{"formula": "CaRuCuSi₂", "case": "(100)-oriented slab, thickness ≈ 8 Å, La substituted for the outermost Ca", "xc": "DFT (PBEsol)", "work function [eV]": 3.75}
{"formula": "TaWMoSi₆ (110) surface", "sg": "No. 107", "case": "4.5 Å thick film", "xc": "r2SCAN+SOC", "work function [eV]": 4.43}
{"formula": "PtAl₂ (platinum dialuminide)", "case": "(311)-oriented slab, thickness ≈ 7 Å, Ni substituted for the outermost Al", "xc": "DFT-LDA", "work function [eV]": 4.53}
{"formula": "GdNi4As2", "sg": "P42/mnm", "case": "(100) surface, 10.8 Å film", "xc": "PBEsol+U", "work function [eV]": 4.63}
{"formula": "Mg₃La₃Ir₂Au (101̄0) surface", "sg": "No. 189", "case": "6.5 Å thick film", "xc": "DFT (r2SCAN)", "work function [eV]": 2.64}
{"formula": "Sc₂Ag₃ (110) surface", "sg": "No. 139", "case": "7.4 Å thick film", "xc": "hybrid DFT (HSE06)", "work function [eV]": 3.90}
{"formula": "LiInF3", "sg": "P-1", "case": "(010) surface, 9.5 Å film", "xc": "HISS+SOC", "remark": "doubtful", "work function [eV]": 5.64}
{"formula": "PtSbSe (112̄0) surface", "sg": "No. 156", "case": "11.7 Å thick film", "xc": "r2SCAN+SOC", "work function [eV]": 5.01}
{"formula": "AgCu₂AuSn₂ (010) surface", "sg": "No. 63", "case": "18.9 Å thick film", "xc": "DFT (PBEsol)", "work function [eV]": 4.57}
{"formula": "TiTaAl (101̄0) surface", "sg": "No. 194", "case": "7.9 Å thick film", "xc": "DFT (r2SCAN)", "work function [eV]": 3.95}
{"formula": "Ti2PdCu2", "sg": "P4/nmm", "case": "(110) surface, 4.5 Å film", "xc": "DFT (r2SCAN)", "work function [eV]": 4.33}
{"formula": "TaRh (001) surface", "sg": "No. 10", "case": "4.5 Å thick film", "xc": "DFT (PBEsol)", "work function [eV]": 4.74}
{"formula": "Yb₅Si₃ (101̄1) surface", "sg": "No. 193", "case": "11.9 Å thick film", "xc": "MS-PBEl", "work function [eV]": 2.54}
{"formula": "WPd₄ (101̄1) surface", "sg": "No. 166", "case": "7.1 Å thick film", "xc": "hybrid DFT (HSE06)", "work function [eV]": 4.83}
{"formula": "Sc₄Te₄Se (110) surface", "sg": "No. 12", "case": "7.5 Å thick film", "xc": "DFT (r2SCAN)", "work function [eV]": 3.81}
{"formula": "Ta2Pd", "sg": "Fmmm", "case": "(110) surface, 13.8 Å film", "xc": "optB88-vdW", "work function [eV]": 4.53}
{"formula": "AuZn₂Ga", "case": "(110)-oriented slab, thickness ≈ 7 Å, Ni substituted for the outermost Au", "xc": "hybrid DFT (HSE06)", "work function [eV]": 4.45}
{"formula": "RuFeIr₃ (001) surface", "sg": "No. 12", "case": "10.2 Å thick film", "xc": "DFT (PBEsol)", "work function [eV]": 5.32}
{"formula": "TiTa₂Se₄ (110) surface", "sg": "No. 12", "case": "13.1 Å thick film", "xc": "BEEF-vdW", "work function [eV]": 4.56}
{"formula": "bcc chromium (311) surface", "case": "11.5 Å thick film", "xc": "DFT-LDA", "work function [eV]": 4.35, "experiment": "Cr (Im-3m): work function 4.6 eV (average value)"}
{"formula": "SrZnSn₂ (010) surface", "sg": "No. 11", "case": "9.0 Å thick film", "xc": "WC", "work function [eV]": 3.59}
{"formula": "HfTaS2Se2", "case": "Ti substituting for Hf in a sheet, 1 in 6", "xc": "DFT (r2SCAN)", "remark": "doubtful", "work function [eV]": 5.04}
{"formula": "MnS₂ (manganese disulfide)", "case": "arsenic incorporated on the sulfur sublattice in a sheet, 1 in every 24 substituted", "xc": "r2SCAN+rVV10", "remark": "doubtful", "work function [eV]": 5.96}
{"formula": "Zr₂Pd₂AlSb (110) surface", "sg": "No. 122", "case": "6.6 Å thick film", "xc": "DFT (PBEsol)", "work function [eV]": 3.94}
{"formula": "FeCo₅Ga₆ (001) surface", "sg": "No. 71", "case": "12.0 Å thick film", "xc": "DFT (r2SCAN)", "work function [eV]": 4.90}
{"formula": "Hf5C4N", "sg": "Immm", "case": "(010) surface, 9.2 Å film", "xc": "DFT (r2SCAN)", "work function [eV]": 3.40}
{"formula": "LiYbPb", "case": "(11-20) film, about 10 Å thick", "xc": "HISS", "remark": "doubtful: this k-mesh is coarse for a metal", "work function [eV]": 3.61}
{"formula": "LaPt2Zn2", "sg": "I4/mmm", "case": "(100) surface, 4.0 Å film", "xc": "DFT (r2SCAN)", "work function [eV]": 3.72}
{"formula": "CuSn₄ (100) surface", "sg": "No. 125", "case": "12.6 Å thick film", "xc": "DFT (r2SCAN)", "remark": "doubtful: the cells may differ in a second way, such as a distortion that only some of them made, so their differences needn't come from the stated change", "work function [eV]": 4.20}
{"formula": "Sc₂SbS (101̄0) surface", "sg": "No. 166", "case": "9.9 Å thick film", "xc": "hybrid DFT (HSE06)", "work function [eV]": 3.89}
{"formula": "Ti₅Ru₄Rh (110) surface", "sg": "No. 123", "case": "8.6 Å thick film", "xc": "optB88-vdW", "work function [eV]": 4.24}
{"formula": "TaNb₂Mo₅ (100) surface", "sg": "No. 139", "case": "11.2 Å thick film", "xc": "HSE12s", "work function [eV]": 4.55}